{"compound": "Ag2 Cd1 Ge1 Se1 Te3", "space_group": "Cm, monoclinic", "system": "Cu interstitial (Cu_i)", "method": "the study of a defect (r²SCAN+rVV10, against HSE06's band edges)", "ΔEf of the defect at midgap under optimal growth conditions for its formation [eV]": 0.90, "interstitial formation energy at mid-gap (elemental reference) [eV]": 0.63}